Calculations on 121Sb Mössbauer spectroscopy of KSbBrF₃ in P-1 with r²SCAN yield an isomer shift at Sb nuclei (InSb standard) of -6.06 mm/s, a Mössbauer quadrupole coupling of antimony of 13.10 mm/s, a principal EFG component Vzz at the Sb site of -29.9 ×10²¹ V/m² and a ηQ(Sb) of 0.33.
With r2SCAN+U shifted to the HSE06 gap, we obtain for MnV(PO₄)₂ in P2₁/m a zero-frequency electronic refractive index of 2.06, an ε∞ of 4.25, an index of refraction at 589 nm of 1.97, a long-wavelength birefringence of 0.254, a birefringence at a wavelength of 589 nm of 0.894 and a direct absorption onset at α = 1 μm⁻¹ of 1.55 eV.
Calculations on Ca₂(SO₃)₂·H₂O in Pbcn with r²SCAN yield an electron DOS mass mde of 4.6 mₑ, an effective density of states for electrons at T = 300 K of 2.5e+20 cm^-3, an E_CB2 − E_CB1 of 0.00 eV, a mh* of 6.3 mₑ, a m*_DOS,h of 7.5 mₑ and a 300 K effective density of valence-band states NV of 5.1e+20 cm^-3.
With r2SCAN+rVV10, we obtain for NbNiTe5 in Cmcm an elastic constant C11 of 113 GPa, an elastic constant C12 of 9.7 GPa, an elastic constant C13 of 28.7 GPa, an elastic constant C22 of 39.5 GPa, an elastic constant C23 of 20.2 GPa and an elastic constant C33 of 124 GPa.
With r2SCAN+U, we obtain for LiAgPuF6 in P-31c a site-projected magnetic moment of Pu of 3.52 μ_B.
Calculations on ordered Mg₀.₅Zn₁.₅Ag in Fmmm with r²SCAN yield a free-carrier plasma frequency of 6.91 eV, a √⟨v_F²⟩ of 12.0 ×10⁵ m/s, a product of electrical resistivity ρ and carrier mean free path λ of 13.0 ×10⁻¹⁶ Ω m², a lowest plasma frequency ωp of 6.09 eV, a largest intraband plasma frequency of 7.32 eV and a resistivity × MFP along the best axis of 11.8 ×10⁻¹⁶ Ω m².
Calculations on Na₃Co(NO₂)₆ in R-3 with r2SCAN+U yield a bulk modulus B of 34 GPa.
With r²SCAN, we obtain for ScPt₂ in C2/m a reflectivity (450 nm) of 49 %, a reflectivity (550 nm) of 51 %, a reflectivity (633 nm) of 53 % and a reflectivity (650 nm) of 53 %.
With r²SCAN, we obtain for Er3FeSi3 in C2/m (remark: 4f moments left out) a volume dependence of the magnetic moment, ∂ln m/∂ln V of 1.14 and an inverse volume compressibility of 98.5 GPa.
Calculations on SrPt₃As in P4mm with r²SCAN yield a CIE 1976 lightness of 81, a redness (a*) of 1, a CIE b* of 4 and a C* of 4.
Calculations on LaNiNpO₆ in P-31c with r2SCAN+U yield an abs(m_spin) on Ni (SOC) of 1.66 μ_B.
Calculations on K(HF)(H₂PO₄) in P2₁/c with HSE06 yield a computed Eg of 7.71 eV.
Calculations on Ca₈Ag₂In in Cm with r²SCAN yield an E_f of -0.22 eV/atom.
Calculations on LaRuZn₃ in P2₁/m with r²SCAN yield an occupation n_3d per Zn atom of 10 and a centroid of the occupied Zn 3d PDOS (EF = 0) of -7.51 eV.
Calculations on InPuSn₂Br₈ in P2/m with r2SCAN+rVV10 yield an E_f of -1.12 eV/atom.
Calculations on Hf₃B₃C in Cmcm with r²SCAN yield a principal EFG component Vzz at the C site of -0.97 ×10²¹ V/m² and a ηQ(C) of 0.24.